Simulation summary

- CoAg (P-3m1), (10-10) surface, 4.7 Å film: HSE06 hybrid DFT (remark: doubtful: it includes the strain energy of another functional's geometry) surface energy γ 1.03 J/m^2